First-principles data

Q: What does GGA-PBEsol give for alpha-LiAlO2 (space group R-3m) (+1.2% biaxial strain in the (0001) plane)?
A: The lowest optical phonon frequency at Γ (imaginary shown as negative) is 246.1 cm-1, the mean clamped-ion dielectric constant is 3.133 and the directionally averaged long-wavelength refractive index is 1.770.
In the lab, unstrained LiAlO2 (phase not stated) shows a refractive index of 1.6038 (at 589 nm, least principal value).

Task: estimate the r2SCAN meta-GGA result for Na3As (space group Fm-3m) (remark: without LO-TO splitting).
Answer: maximum zone-center phonon frequency (no LO-TO splitting) 186 cm-1

Task: estimate the GGA-PBEsol result for PdNiIn (space group P4/nmm).
Answer: ρ0 × λ (∥ c) 8.986 10⁻¹⁶ Ω m²

Task: estimate the GGA-PBEsol result for Hg3Zn2S3Se2 (space group R3m).
Answer: E_form -0.38 eV per atom

Task: estimate the GGA-PBEsol result for CaMgTe2Se8 (space group I-4) (at 4 GPa).
Answer: unit-cell edge length a 6.197 Å, cell length c 15.02 Å, ρ_calc 5.478 g cm⁻³, nearest-neighbor distance averaged over all atoms 2.659 Å, d_min(Se–first shell) 2.633 Å and longest Se–X distance (X = first-shell neighbor) 3.299 Å

Q: What does SevenNet-0 (machine-learned potential) give for W₃TaGeSi₇ (space group Imm2)?
A: The average volume per atom is 14.2 Å3/atom.

Q: What does PBE+D3 give for InGa₂P₃ (space group I4̄m2) (+0.75% biaxial strain in the (110) plane)?
A: The theoretical electronic band gap is 1.30 eV.

Task: estimate the GGA-PBE result for Ta₂CN (space group P4/nmm).
Answer: near-Fermi-level density of states (DOS, window half-width ≈ 0.2 eV) 0.359 states/eV per atom

Q: What does GFN1-xTB (tight binding) give for α-titanium (+1.5% uniaxial strain along [1-100])?
A: The total energy per atom referenced to zero strain is 2.506 meV atom⁻¹ and the uniaxial normal stress (compression negative) is 2.449 GPa.

Task: estimate the r2SCAN meta-GGA result for In₆PAs₃Sb₂ (space group P3m1) (-2.4% biaxial strain in the (0001) plane).
Answer: average volume per atom 23.7 Å3/atom

Q: What does GGA-PBEsol give for Mg₂FeRhNi₄C₂ (space group I4/mmm)?
A: The ρ_calc is 7.020 g cm⁻³, the nearest-neighbor distance averaged over all atoms is 2.045 Å, the unit-cell edge length a is 5.360 Å, the cell length c is 7.676 Å and the average distance from the Fe site to its 2 nearest neighbors is 1.832 Å.

Task: estimate the HSE06@PBE result for Y₃Au₃Sb₄ (space group I4̄3d) (-2.4% biaxial strain in the (001) plane).
Answer: theoretical electronic band gap 0.87 eV